When Pr$_{2}$SiO$_{4}$(CN$_{2}$) (P$\bar{1}$) is calculated with DFT (r2SCAN), the E$_{f}$ is -2.55 eV/atom.

When YRhPtSi$_{2}$ (P4/nmm) is calculated with DFT (r2SCAN), the E$_{f}$ is -1.10 eV/atom.

When LuHfC (P3m1) is calculated with DFT (r2SCAN), the E$_{f}$ is -0.62 eV/atom.

We ran r2SCAN+rVV10 on BaAl4 (I4/mmm) and found that its E$_{f}$ is -0.28 eV/atom. In experiments on it, the formation enthalpy is -28 kcal/mol (298 K).